BaAl2Cl8 (P2/c) was studied in r2SCAN and r2SCAN+rVV10, where its static dielectric constant equals 5.0.